- Sn3Hf3P5N3 (P-6): DFT (PBEsol) density 5.656 g/cm³, mean distance to the nearest neighbour 2.213 Å, lattice constant a 9.945 Å, lattice constant c 3.731 Å, mean distance from the Hf site to its 2 nearest neighbours 2.059 Å
- Nb2CoNiSi2 (R-3m): DFT (PBEsol) formation energy -0.19 eV per atom